DFT results

Crystal & Space group & Method & Magnetic moment [μB per atom] \\
\hline
c-Na3SbS4 & - & r2SCAN+rVV10 & 0.00 \\
TlInBr2 & Pmma & optB86b-vdW & 0.00 \\